First-principles data

crystal  space group  theory  bulk modulus [GPa]
Ta4GeSi7  P6222  DFT (r2SCAN)  192
TbIn3F6  R3  DFT (r2SCAN)  10
Ba4 Pt1  R-3m, rhombohedral  r2SCAN+rVV10  13
Tm3As2S3  I4/mmm  r2SCAN+rVV10  91